Calculated properties

| formula | symmetry | case | functional | remark | result | measured |
|---|---|---|---|---|---|---|
| melilite-type Ca2BeSi2O7 | - | - | r²SCAN | - | largest coupling of a longitudinal thickness vibration 1.2 %; largest longitudinal piezoelectric strain coefficient 4.1 pC/N; largest longitudinal piezoelectric stress coefficient 0.43 C/m²; largest transverse coefficient e31,f of a clamped film 0.59 C/m²; largest longitudinal piezoelectric voltage coefficient 53.8 mV m/N; largest harvesting figure e31,f²/ε 4.6 GPa | - |
| Ti3NbC4 | R-3m, rhombohedral | - | r2SCAN+rVV10 | - | volume 10.4 Å³/atom | - |
| inverse trirutile Cr2WO6 | - | temperature: 300, grain: 50 | r²SCAN | - | share of the heat-carrying phonons' scattering that is by four-phonon collisions at 300 K by the Boltzmann equation in r2SCAN 2.9 %; free path beyond which half of the heat is carried at 300 K by the Boltzmann equation in r2SCAN 156.4 nm | - |
| NiAs-type VP(10-10) | - | - | r²SCAN | - | surface energy 1.60 J/m2 | - |
| corundum-type V2O3 | R-3c, rhombohedral | - | HSE06, on the structure from r2SCAN+U, of the electrons alone, at long wavelengths | - | birefringence 0.005; refractive index 2.387 | - |
| Cr23C6-type Fe23B6 | Fm-3m, cubic | - | r2SCAN+DMFT at 600 K with a fixed double counting, paramagnetic, from the conductivity under 0.5 eV | - | plasma energy of the conductivity under 0.5 eV by DMFT 4.99 eV | - |
| Y6MoO12 | R-3, rhombohedral | temperature: 300 | HSE06 | - | lattice thermal conductivity along c at 300 K by the Boltzmann equation in HSE06 3.76 W/(m K) | - |
| ZnGa2S4 | P-42m | - | r²SCAN | - | bulk modulus 58 GPa | - |
| La3InS6 | R-3 | - | DD-RSH-CAM with spin-orbit coupling | - | calculated excess of the least direct gap over the band gap by DD-RSH-CAM 0.09 eV | - |
| YInS3 | Pnma | temperature: 300 | Boltzmann equation in r2SCAN | - | mean lattice thermal conductivity at 300 K by the Boltzmann equation in r2SCAN 1.63 W/(m K); lattice thermal conductivity in r2SCAN at 300 K in the worst direction 1.09 W/(m K); ratio of the lattice thermal conductivity in r2SCAN at 300 K in the best direction to that in the worst 2.45; mean width of the phonons, as a share of their frequency, in r2SCAN at 300 K 3.8 %; share of the lattice thermal conductivity that is tunnelling between modes at 300 K by the Boltzmann equation in r2SCAN 20.32 % | - |
| Rb6AlSb3 | P21/m, monoclinic | - | r²SCAN | - | lattice thermal conductivity in its best direction at 300 K by the Boltzmann equation in r2SCAN 0.36 W/(m K); rise in the lattice thermal conductivity in r2SCAN at 300 K with one isotope of each element 0.06 % | - |
| MnP-type RhSi | - | - | r2SCAN, quasi-harmonic to first order | - | mean linear thermal expansion at 300 K by r2SCAN 8.7 10⁻⁶/K; mean linear thermal expansion from 300 to 1000 K by r2SCAN 9.7 10⁻⁶/K; mean Grüneisen parameter at 300 K by r2SCAN 1.92; thermal pressure coefficient at 300 K by r2SCAN 5.12 MPa/K | - |
| Ag2CuSbS4 | I-42m, tetragonal | - | Boltzmann equation in r2SCAN | without scattering by electrons | ratio of the lattice thermal conductivity in r2SCAN at 300 K in the best direction to that in the worst 1.54; lattice thermal conductivity in r2SCAN at 300 K in the worst direction 0.67 W/(m K); mean lattice thermal conductivity at 300 K by the Boltzmann equation in r2SCAN 0.92 W/(m K) | - |
| CuHf4N3 | R-3m, rhombohedral | - | r2SCAN+rVV10 | - | net moment 0.00 μB/atom | - |
| AgGaTeS(221) | Cc, monoclinic | - | r2SCAN+rVV10 | - | surface energy 0.49 J/m2 | - |
| Ag2CdSnSe3S | Cm, monoclinic | - | r2SCAN with the gap of HSE06, with independent particles | - | film's extinction coefficient k at 365 nm 0.54; film's refractive index n at 365 nm 2.71 | - |
| Mn2CoSn3 | Cmmm, orthorhombic | - | r²SCAN | - | largest atomic moment 3.51 μB; magnetisation 0.82 T; size of the spin polarisation at Fermi level 12 %; lead of parallel spins over the best other order 15 meV per magnetic atom | - |
| MgPd2In2 | P-3m1 | - | r²SCAN | - | width of the hyperbolic range of photon energy 0.00 eV; chroma C* 10; lightness L* 71; redness a* 0.00; yellowness b* -10; least plasma energy over polarisations 6.50 eV | - |
| VO(SeO3) | P21/c | - | r2SCAN+U | the magnetic order is undecided | net moment 0.17 μB/atom | - |
| ZrGeSb | P4/nmm, tetragonal | - | r2SCAN+D4 | - | bulk modulus 108 GPa | - |
| HfZr2Ir3 | Immm, orthorhombic | - | r2SCAN, with independent particles | - | film's extinction coefficient k at 365 nm 2.35; film's refractive index n at 365 nm 3.27 | - |
| Sr7W4O19 | C2/m, monoclinic | - | r2SCAN+rVV10 | - | shear modulus 60 GPa; Young's modulus 153 GPa | - |
| pseudobrookite Sc2TiO5 | - | - | r2SCAN+U | - | bulk modulus 176 GPa | - |
| delafossite CuFeO2 | R-3m, rhombohedral | - | r2SCAN+U | - | free path beyond which half of the heat is carried at 300 K by the Boltzmann equation in r2SCAN+U 80.0 nm; share of the heat-carrying phonons' scattering that is by four-phonon collisions at 300 K by the Boltzmann equation in r2SCAN+U 20.0 % | - |
| triclinic BiNiO3 | - | - | Boltzmann equation in r2SCAN+U | without scattering by spins | ratio of the best direction's lattice thermal conductivity to the worst's at 300 K by the Boltzmann equation in r2SCAN+U 1.47; lattice thermal conductivity in its worst direction at 300 K by the Boltzmann equation in r2SCAN+U 2.62 W/(m K); mean lattice thermal conductivity in r2SCAN+U at 300 K 3.18 W/(m K) | - |
| YWC2 | Pnma, orthorhombic | - | r²SCAN | - | density 9.46 g/cm³; energy above competing phases 7 meV/atom; cohesive energy 7.22 eV/atom; states at Fermi level 0.28 per eV per atom | - |
| Ba2CuF6 | Cmce | - | r2SCAN+U | the magnetic order is undecided | net moment 0.11 μB/atom | - |
| RuSn | P213 | - | r²SCAN | - | lattice thermal conductivity along a at 300 K by the Boltzmann equation in r2SCAN 5.04 W/(m K); lattice thermal conductivity along b at 300 K by the Boltzmann equation in r2SCAN 5.04 W/(m K); lattice thermal conductivity along c at 300 K by the Boltzmann equation in r2SCAN 5.04 W/(m K); free path beyond which half of the heat is carried at 300 K by the Boltzmann equation in r2SCAN 20.6 nm; mean lattice thermal conductivity with one isotope of each element at 300 K by the Boltzmann equation in r2SCAN 5.19 W/(m K); share of the heat-carrying phonons' scattering that is by four-phonon collisions at 300 K by the Boltzmann equation in r2SCAN 5.0 % | - |
| In2SnSe4 | C2/m, monoclinic | - | r2SCAN+rVV10 | - | net moment 0.00 μB/atom | - |
| Ba4In6O13 | Iba2, orthorhombic | - | HSEsol | - | net moment 0.00 μB/atom | - |
| stannite Cu2ZnGeS4 | - | - | r2SCANh | - | calculated least direct gap 1.53 eV; calculated band gap with spin-orbit coupling 1.51 eV; density 4.41 g/cm³; energy above competing phases 5 meV/atom | band gap = 2.25 eV (stannite, 300 K, direct), density = 4.354 g/cm³ (stannite, 300 K, X-ray) |
| Li6Ir2Zn | R-3m, rhombohedral | - | r²SCAN | - | energy of formation -0.17 eV/atom | - |